compound & space group & case & functional & remark & result \\
\hline
K3Cl2I & P-3m1 & (11-20) surface, 11.4 Å film & GGA-PBEsol & - & conduction band minimum below the vacuum level 1.6 eV \\
Sc4IrBi2 & C2/c & Pt substituting for Ir, 1 in 4 & GGA-PBEsol & - & near-Fermi-level density of states (DOS, window half-width ≈ 0.4 eV) 0.682 states/eV per atom \\
Ni₃Pt₂Co & P3̄m1 & (101̄0) face, film 6.8 angstroms in thickness & HSE & doubtful: it includes the strain energy of another functional's geometry & specific surface energy 1.8 J m-2 \\
Ga₄CuRh₃La₂ & P4̄m2 & - & PET-MAD-S 1.6 (machine-learned potential) & - & bulk modulus K 100 GPa \\